Computed values

According to PBE0-D3(BJ)/SMD//B3LYP-D4, aqueous H2O2 oxidation, with HCl participating, of the Ge–Si bond in a cluster mimicking SiGe (GeH(SiH3)(OH)-SiH3) (3 further explicit waters, etchant at 1 mol/L, its parts already together, multistep oxidation) (remark: this method missed its lab check) has a ΔG(separated reactants → reactant complex) at 25 °C of 7.8 kJ/mol, a Gibbs energy change at 25 °C on going from the separated reactants to transition state 1 (Si-O formation accompanied by 2 H transfers) of 74.9 kJ/mol, a relative Gibbs free energy of Int1 (bond unbroken, 25 °C, separated reactants = 0) of 63.6 kJ/mol, a Gibbs energy at 25 °C of the second transition state, where the germanium–silicon bond breaks, referenced to infinitely separated reactants of 88.6 kJ/mol, a ΔG(separated reactants → intermediate 2) at 25 °C (bond cleavage with no replacement) of 57.5 kJ/mol and a Gibbs energy of the third transition state relative to the separated reactants (Ge-O forms, O-O breaks and H transfer, 25 °C) of 88.2 kJ/mol. At the harmonic transition-state theory on optB88-vdW//rev-vdW-DF2 level, H2_ad → 2 H_ad on Rh(211) with a preadsorbed Cl layer of 5.6 atoms nm⁻² (1.07 nm² cell) (remark: the same calculation in rev-vdW-DF2 missed its lab check on clean surfaces' barriers) shows a lg(k_fwd/s⁻¹) at 200 °C of 13.0, a lg(k_fwd/s⁻¹) at 300 °C of 13.0, a lg(k_fwd/s⁻¹) at 400 °C of 13.0, a log10 of the site-normalized backward rate constant in s⁻¹ at unit coverages, 300 °C of 9.4 and a common logarithm of the reaction probability per surface collision from the gas phase at 300 °C, layer blocking not included of -0.2. According to rev-vdW-DF2 with HSE06 band edges, interstitial titanium in zircon (ZrSiO4) (with the pure elements as reservoirs) (remark: a lower state may be missing; an unsure finite-size correction; not checked against measurements) has a ΔH_f (E_F = E_VBM + E_g/2) of 1.28 eV and a most stable charge state with the Fermi level at midgap of 3 e. At the ωB97M-V//ωB97X-D3(BJ) level, gas-phase ligand exchange between MoBr4 and SiH(CH3)3 to form MoHBr3 and SiBr(CH3)3 (remark: not checked against measurements) shows a 298 K activation enthalpy for the triplet channel measured from the separated-reactant asymptote of 62.9 kJ/mol.